Simulation summary

PbLi8O6 in R-3, at 2.5 GPa by LDA => direction-averaged hole mass m_h (harmonic mean) 1.559 m_0
CoTiCu2 in Pmmm by MACE-MPA-0 (machine-learned potential) => frequency of the lowest Γ-point optical mode (negative values denote imaginary frequencies) 87.20 1/cm
TeO2, sheet by GLLB-SC => theoretical direct band gap 4.404 eV
Sn2ZnMgO6 in R3, +3% biaxial strain in the (11-20) plane by SevenNet-0 (machine-learned potential) => cell volume per atom 12.2 A^3/atom
Pd3Ti3GeSi2 in P-62m by r2SCAN => a-axis lattice constant 6.449 Å, c-axis length 3.775 Å, crystal density 7.225 g/cm³, ⟨d_NN⟩ 2.516 Å, min. Ti–1NN distance 2.692 Å, largest Ti–ligand distance in the first coordination shell 3.354 Å
FeAsS in P2_1/c, +2.25% shear strain between [100] and [010] by PBEsol => theoretical band gap E_g 0.81 eV [measured: unstrained FeAsS (P21/c): band gap 0.78 eV]
PbSe, sheet, -0.5% uniaxial strain in its plane, at right angles to a shortest lattice vector by HSE06 => theoretical direct band gap 1.678 eV
MnMgS2 in P-4m2 by PBE => cell volume per atom 22.0 A^3/atom